Computed values

Task: estimate the r²SCAN+rVV10//rev-vdW-DF2 result for the surface reaction TaI5* → TaI4* + I* on silicon-terminated TaSi2(10-12) precovered with 3.9 N(CH3)2/nm² (simulation cell of 1.53 nm² in the surface plane) (remark: the same calculation in rev-vdW-DF2 missed its lab check on clean surfaces' barriers; the surface itself rearranges).
Answer: E_TS relative to the gas-phase reactant -0.70 eV

Q: What does DFT-r2SCAN give for a C-for-N substitution adjacent to a C-for-N substitution in 2H-AlN (net charge 0 e) (remark: such values missed their lab check)?
A: The initial-state N 1s core-level shift (CLS) in binding energy vs. pristine bulk, mean over 2 atoms 2.8 Å from the defect centre is -0.27 eV, the initial-state N 1s core-level shift (CLS) in binding energy vs. pristine bulk, mean over 2 atoms 2.9 Å from the defect centre is -0.08 eV, the initial-state N 1s core-level shift (CLS) in binding energy vs. pristine bulk, mean over 2 atoms 3.5 Å from the defect centre is -0.09 eV, the N 1s E_B(defective) − E_B(pristine) in the initial-state picture for an atom 3.8 Å from the defect centre is -0.11 eV and the N 1s E_B(defective) − E_B(pristine) in the initial-state picture for an atom 4.4 Å from the defect centre is 0.24 eV.